Simulation summary

R-3m Bi2Se3(0001) on Fm-3m ThO2(111) / r2SCAN+rVV10 / ideal work of separation (W$_{sep}$) 0.431 J/m2 / smallest cross-interface atomic separation 3.42 Å / interface dipole Δ -0.251 eV
Pnma SrNbO$_3$(100)/F$\bar{4}$3m AlAs(110) stack / r2SCAN+rVV10 (remark: this method failed a lab check: work of separation) / ideal work of separation (W$_{sep}$) 1.76 J/m2
Ti$_3$SnC$_2$ MAX phase / r2SCAN+rVV10 / adhesion energy per unit area on Ru(0001) calculated with r2SCAN+rVV10 5.38 J/m2 / r2SCAN+rVV10 wetting ratio with Ru(0001) 0.834
Sb(0001)/RbLaS2(0001) interface / r2SCAN+rVV10 with HSE06 band edges (remark: this method failed a lab check: a barrier's change between two metals on one substrate) / n-type SBH 3.06 eV / p-type SBH 0.368 eV
P3$_2$21 SiO$_2$(10$\bar{1}$0)/R$\bar{3}$m Sr$_3$P$_2$O$_8$(01$\bar{1}$2), lattice match 2 / r2SCAN+rVV10 with HSE06 band edges / barrier height for holes going from SiO$_2$ to Sr$_3$P$_2$O$_8$ -0.951 eV / barrier height for electrons going from Sr$_3$P$_2$O$_8$ to SiO$_2$ -0.621 eV
Fm$\bar{3}$m Cu(110)/I$\bar{4}$2d ZnSnSb$_2$(110) stack / r2SCAN+rVV10 (remark: this method failed a lab check: work of separation) / ideal work of separation (W$_{sep}$) 2.16 J/m2
Cmcm Pd$_3$S(001)/P6$_3$/mcm Ti$_5$Si$_3$(10$\bar{1}$1) stack / r2SCAN+rVV10 / ideal work of separation (W$_{sep}$) 4.21 J/m2 / smallest cross-interface atomic separation 2.31 Å / work function of Pd$_3$S minus that of Ti$_5$Si$_3$ 1.55 eV
P-3m1 ZrS2(0001) on I4/mcm SrS2(001), fit 2 / r2SCAN+rVV10 with HSE06 band edges / barrier height for holes going from ZrS$_2$ to SrS$_2$ -0.110 eV / barrier height for electrons going from SrS$_2$ to ZrS$_2$ -0.814 eV
Im-3m Nb(110) on I-42m Cu2HgSiTe4(001) / r2SCAN+rVV10 with HSE06 band edges (remark: this method failed a lab check: a barrier's change between two metals on one substrate) / n-type SBH 0.471 eV / p-type SBH 0.222 eV
Fm$\bar{3}$m TiN(100)/R3m GeTe(11$\bar{2}$0) stack / r2SCAN+rVV10 / smallest cross-interface atomic separation 2.82 Å / interface dipole Δ -1.48 eV
P6/mmm ThNi$_2$(10$\bar{1}$1) on a P6$_3$22 CaTa$_4$O$_{11}$(11$\bar{2}$0) substrate / r2SCAN+rVV10 with HSE06 band edges (remark: this method failed a lab check: a barrier's change between two metals on one substrate) / n-type SBH 0.800 eV / p-type SBH 4.15 eV
Sc5Ti3N8 [R-3m] / r2SCAN / formation energy per atom -2.1 eV per atom
Cmcm CsCuO(110)/P4/nmm NaMgAs(001) stack, lattice match 2 / r2SCAN+rVV10 / ideal work of separation (W$_{sep}$) 0.329 J/m2 / smallest cross-interface atomic separation 2.27 Å / interface dipole Δ -1.58 eV
Rh(111) bonded to rock salt-structured LiCl(001) / r2SCAN+rVV10 (remark: this method failed a lab check: a work of adhesion's change between two substrates) / separation work 0.530 J/m2 / interfacial work of adhesion (bounded above by 2γ of the metal) 0.530 J/m2 / contact angle 143 °
Mo$_{0.25}$W$_{0.75}$Te$_2$/ZrSe$_2$ bilayer / r2SCAN+rVV10 with HSE06 band edges (remark: unreliable, as it has next to no gap) / barrier height for electrons going from ZrSe$_2$ to Mo$_{0.25}$W$_{0.75}$Te$_2$ 1.15 eV
Sc3Ni2Si3 [Cmcm] / r2SCAN / mass density 4.47 g/cm^3 / energy relative to the most stable decomposition products -3 meV per atom / cohesive energy 5.33 eV per atom / N(E$_F$) 0.31 per eV per atom
Os$_3$Sn/a-ZrO$_2$ interface / r2SCAN (remark: a learned potential made the glass; this method failed a lab check: effective work function on HfO₂) / effective work function of the metal on the dielectric 4.40 eV
Au(111) bonded to X1 oxyorthosilicate-structured La$_2$SiO$_5$(100) / r2SCAN+rVV10 / interfacial separation 2.61 Å
Pm-3m Ba3SnO(100) on Pnma Sb2Se3(100), fit 3 / r2SCAN+rVV10 with HSE06 band edges (remark: this method failed a lab check: a barrier's change between two metals on one substrate) / n-type SBH 0.623 eV / p-type SBH 0.718 eV
Fm-3m AcH2(111) on P-6m2 GaSe(0001) / r2SCAN+rVV10 with HSE06 band edges (remark: this method failed a lab check: a barrier's change between two metals on one substrate) / n-type SBH 0.236 eV / p-type SBH 1.54 eV
I$\bar{4}$ Ni$_3$P(101) on a Pnma ScAlO$_3$(110) substrate / r2SCAN+rVV10 with HSE06 band edges (remark: this method failed a lab check: a barrier's change between two metals on one substrate) / n-type SBH 2.89 eV / p-type SBH 3.65 eV
F$\bar{4}$3m BeS(111)B/P6$_3$/mmc MoTe$_2$(0001) stack / r2SCAN+rVV10 / ideal work of separation (W$_{sep}$) 0.447 J/m2 / smallest cross-interface atomic separation 2.52 Å / interface dipole Δ 0.874 eV
Im$\bar{3}$m Li(110)/Fm$\bar{3}$m MgO(100) stack / r2SCAN+rVV10 / smallest cross-interface atomic separation 1.98 Å / interface dipole Δ 1.91 eV
monolayer SnSe on PtTe2 / r2SCAN+rVV10 with HSE06 band edges (remark: this method failed a lab check: a barrier's change between two contacts, against spectra) / n-type SBH 0.941 eV / p-type SBH 0.604 eV